DFT results

compound, space group, system, functional, remark, isotropic hyperfine coupling constant a_iso for ⁶³Cu [MHz]
m-hafnium dioxide, -, "interstitial Cu paired with an In-for-Hf substitution (Cu_i–In_Hf), charge +1, spin 1/2, about C1 symmetry, nucleus: Cu with 4 O at 1.90 to 1.93 Å, 1 In at 2.51 Å and 1 Hf at 2.58 Å, part of the defect and with the most spin", HSE06, "transition-metal guests' couplings missed their lab check; much of the isotropic part may be the PAW potential's error; the orbital term is left out, and may be large", -367
wurtzite zinc monoxide, "P63mc, no. 186", "O vacancy paired with a Cu-for-Zn substitution (V_O–Cu_Zn), charge 0, spin 1/2, about Cs symmetry, nucleus: Cu with 3 O at 1.91 to 1.95 Å, part of the defect and with the most spin", r2SCAN on HSE06 geometries, "transition-metal guests' couplings missed their lab check; this charge is never the stable one; much of the isotropic part may be the PAW potential's error; the orbital term is left out, and may be large", -195